Formula  Case  Method  Remark  Length of the newly formed Cl-Hf bond in the product [angstrom]
HfF4 in amorphous form  ligand transfer F* + AlCl2(CH3) → Cl* + AlFCl(CH3), which hands Cl to a top Hf atom (originally bonded to 6 F), 1.39 nm² slab cell  r2SCAN+rVV10  one site of one small amorphous model  2.32